Computed values

DFT (PBE) gives AlB2N3 [Cm] (+2% strain applied along the [001] axis) a maximum distance from B to its first-shell neighbors of 1.493 angstrom and a mean ε_trans of -0.742 %. r2SCAN meta-GGA gives Re2AgGa [P4/mmm] (under 8 GPa) a lattice parameter a of 2.954 angstrom, a density ρ of 15.80 g cm⁻³, an average nearest-neighbor distance of 2.611 angstrom, a shortest Ga–X distance (X in the first shell) of 2.553 angstrom, a maximum distance from Ga to its first-shell neighbors of 2.553 angstrom and a relative change in volume ΔV/V_0 of -3.292 %.